* monoclinic Ga2Ba4O [P21/m, no. 11]: MS-PBEl density of states within about 0.4 eV of the Fermi energy 0.740 states/eV per atom